{"compound": "antifluorite potassium hexabromoplatinate(IV)", "method": "r2SCAN+rVV10", "zz component of the K electric-field-gradient tensor in its principal axis system [×10²¹ V/m²]": 0.00, "zz component of the Pt electric-field-gradient tensor in its principal axis system [×10²¹ V/m²]": 0.00, "zz component of the Br electric-field-gradient tensor in its principal axis system [×10²¹ V/m²]": 55.2, "asymmetry parameter of the electric field gradient at Br": 0.00, "Br quadrupolar coupling constant CQ (absolute value) [MHz]": 412, "highest zero-field quadrupole resonance frequency of the Br nuclei [MHz]": 206}
{"compound": "KNpH₂Br₈", "space_group": "P1̄, triclinic", "method": "r2SCAN+rVV10", "effective DOS Nv (T = 300 K) [cm^-3]": 8.3e+20, "ΔE to next VB (same spin) [eV]": 0.24, "energy separation between the spin-up and spin-down valence-band maxima [eV]": 0.00}
{"compound": "TiVCP", "space_group": "P6₃mc, hexagonal", "method": "DFT-r2SCAN", "mean imaginary part of the interband dielectric function from 800 to 2500 nm": 42}
{"compound": "KBeVTe₃", "space_group": "P2₁/m, monoclinic", "method": "DFT-HSE06", "computed band-gap energy [eV]": 0.17}
{"compound": "AuCu3-type PuAl₃", "method": "DFT-r2SCAN", "computed Eg (with SOC) [eV]": 0.00}
{"compound": "NbRhIn", "space_group": "Immm, orthorhombic", "method": "DFT-r2SCAN", "bare conduction-electron plasma energy Ep [eV]": 4.01, "minimum principal-axis bare plasma energy ħω_p,min [eV]": 3.18, "lowest bulk plasmon energy [eV]": 15.55, "Q_LSP (−ε′/ε″) at 633 nm": 0.07, "absorptance averaged over the solar spectrum in the opaque limit [%]": 40, "visible light transmission (VLT) through a 10 nm film [%]": 18}
{"compound": "CsIClF", "space_group": "R3m, rhombohedral", "method": "DFT-HSE06", "computed band-gap energy [eV]": 3.71}
{"compound": "Sn₆TeSe₃S₂", "space_group": "C2/m, monoclinic", "method": "r2SCAN+rVV10", "Drude plasma energy ħΩ_p [eV]": 1.12, "rms band velocity at the Fermi level [×10⁵ m/s]": 5.25, "bulk resistivity × electron mean free path [×10⁻¹⁶ Ω m²]": 215, "smallest principal plasma frequency [eV]": 0.93, "maximum plasma frequency [eV]": 1.23, "product of bulk resistivity and mean free path (ρ0λ) along the optimal axis [×10⁻¹⁶ Ω m²]": 174}
{"compound": "C₅H₆ClN₃O", "space_group": "Pnma, orthorhombic", "method": "r2SCAN+rVV10", "density of states effective mass for electrons [m_e]": 6.3, "conduction band effective density of states Nc at 300 K [cm^-3]": 3.9e+20, "energy separation to the next conduction band [eV]": 0.00, "hole mass [m_e]": 6.3, "hole density-of-states effective mass [m_e]": 12, "effective DOS Nv (T = 300 K) [cm^-3]": 1.1e+21}
{"compound": "Sc₃RuSi₃", "space_group": "Pnma, orthorhombic", "method": "DFT-r2SCAN", "formation energy [eV/atom]": -0.92}
{"compound": "TiPd2Al3", "space_group": "P4/mmm", "method": "DFT-r2SCAN", "stiffness matrix element C11 [GPa]": 206, "stiffness matrix element C12 [GPa]": 116, "stiffness matrix element C13 [GPa]": 130, "stiffness matrix element C33 [GPa]": 179, "stiffness matrix element C44 [GPa]": 105, "stiffness matrix element C66 [GPa]": 88.8}
{"compound": "V₂RuIr", "space_group": "P2₁/m, monoclinic", "method": "DFT-r2SCAN", "Drude plasma energy ħΩ_p [eV]": 3.24, "rms band velocity at the Fermi level [×10⁵ m/s]": 3.03, "bulk resistivity × electron mean free path [×10⁻¹⁶ Ω m²]": 15.5, "smallest principal plasma frequency [eV]": 2.67, "maximum plasma frequency [eV]": 3.88, "product of bulk resistivity and mean free path (ρ0λ) along the optimal axis [×10⁻¹⁶ Ω m²]": 11.6}
{"compound": "Mn₂CuAl₃", "space_group": "Cmmm, orthorhombic", "method": "DFT-r2SCAN", "computed band-gap energy [eV]": 0.00}
{"compound": "BaMgZn2Si2", "space_group": "P-3m1", "method": "DFT-r2SCAN", "stiffness matrix element C11 [GPa]": 139, "stiffness matrix element C12 [GPa]": 37.5, "stiffness matrix element C13 [GPa]": 30.4, "stiffness matrix element C33 [GPa]": 75.1, "stiffness matrix element C44 [GPa]": 33.3, "stiffness matrix element C14 [GPa]": 19.9}
{"compound": "La2CuGa", "space_group": "Pmmn", "method": "DFT-r2SCAN", "nearest-neighbour Cu–Ga distance [Å]": 2.86, "nearest-neighbour La–Cu distance [Å]": 3.01}
{"compound": "ZrRhZnIn", "space_group": "F-43m", "method": "DFT-r2SCAN", "formation energy [eV/atom]": -0.55}
{"compound": "BaPbNiF₆", "space_group": "P3, trigonal", "method": "r2SCAN+U", "effective mass of holes in the a–b plane [m_e]": 9.4, "hole effective mass along [001] [m_e]": 9.1}
{"compound": "V₂Co₁₂P₇", "space_group": "P6̄, hexagonal", "method": "DFT-r2SCAN", "nearest-neighbour Co–P distance [Å]": 2.11, "nearest-neighbour V–P distance [Å]": 2.66}
{"compound": "V₄FeRu", "space_group": "P4/mmm, tetragonal", "method": "DFT-r2SCAN", "shear modulus [GPa]": 97.7, "Young's modulus [GPa]": 249, "Poisson's ratio σ": 0.27, "mass density [g cm⁻³]": 7.67, "hydrostatic bulk modulus [GPa]": 182, "universal anisotropy index (5G_V/GR + KV/KR − 6)": 0.06}
{"compound": "Y5Sc2", "space_group": "C2/c", "method": "DFT-r2SCAN", "nearest-neighbour Y–Sc distance [Å]": 3.41}
{"compound": "CdIn4As4S", "space_group": "R3m", "method": "r2SCAN+rVV10", "B0 [GPa]": 60}
{"compound": "Sr2Pd2Pt2P3", "space_group": "I-4m2", "method": "DFT-r2SCAN", "mean imaginary part of the interband dielectric function from 800 to 2500 nm": 20}
{"compound": "Na₃Mg₂NpS₆", "space_group": "C2/m, monoclinic", "method": "r2SCAN shifted to the HSE06 gap", "n(589 nm, E ⊥ ab)": 2.32, "refractive index along the b axis at 589 nm": 2.55, "refractive index na at 589 nm": 2.57}
{"compound": "Ba₆AsP₂N", "space_group": "P2₁/c, monoclinic", "method": "r2SCAN+rVV10 shifted to the HSE06 gap", "refractive index na at 589 nm": 3.47, "n(589 nm, E ⊥ ab)": 3.51, "refractive index along the b axis at 589 nm": 3.75}